First-principles data

orthorhombic Hf1 O2 (No. 29), point defect La_Hf, charge +1, spin 1, about C1 symmetry, nucleus: La with 8 O at 2.28 to 3.03 Å, part of the defect, 4.7 Å from the atom with the most spin
functional: DD-PBE0 on HSE06 geometries
remark: a lower, rearranged state exists; the defect's images may have set the spin's place; the electron may be partly the host's own
Voronoi spin population of the atom: 0.043 electrons

4H-SiC, (C_i–Sc_Si) defect complex, 4H polytype, charge 0, spin 1/2, on the quasi-cubic site of Si, about Cs symmetry, nucleus: C with 1 C at 1.29 Å, 1 Si at 1.75 Å and 1 Sc at 2.18 Å, part of the defect, 1.29 Å from the atom with the most spin
functional: r2SCAN on HSE06 geometries
Voronoi spin population of the atom: 0.216 electrons